First-principles data

At the AK13 level, monoclinic HgAlGaSe2 (C2/m) (remark: doubtful) shows a hole mass (harmonic mean over directions) of 1.593 m_e.